Crystal	Space group	System	Theory	Computed minimum direct energy gap [eV]
CuPN2	I-42d, tetragonal	(110) in-plane biaxial strain of -2.4%, no out-of-plane cell relaxation	r²SCAN	2.341